First-principles data

| compound | symmetry | method | elongation of the equilibrium shape | flatness of the equilibrium shape | share of the equilibrium shape on its main form of face [%] | mean surface energy of the equilibrium shape [J/m²] | formation energy of a 5 nm particle [eV per atom] | sphericity of the equilibrium shape |
|---|---|---|---|---|---|---|---|---|
| rhombohedral LaGaO3 | R-3c, no. 167 | r2SCAN | 1.02 | 1 | 42 | 1.215 | -2.851 | 0.94 |